{"compound": "cobalt manganese aluminum oxide CoMnAlO4", "space_group": "P4_122", "method": "r2SCAN+U", "electron effective mass m_n* (density of states) [m0]": 4.3, "N_c at 300 K [per cm³]": 2.2e+20, "energy separation to the next conduction band of the same spin [eV]": 0.00, "hole mass [m0]": 7.2, "effective hole mass for density of states calculations [m0]": 6.4, "N_V (300 K) [per cm³]": 4.1e+20}
{"compound": "Sn2B2O5", "space_group": "P1", "method": "r²SCAN", "electron effective mass m_n* (density of states) [m0]": 1.4, "N_c at 300 K [per cm³]": 4.3e+19, "splitting between the lowest and second-lowest conduction bands [eV]": 0.98, "hole mass [m0]": 5.5, "effective hole mass for density of states calculations [m0]": 8.7, "N_V (300 K) [per cm³]": 6.4e+20}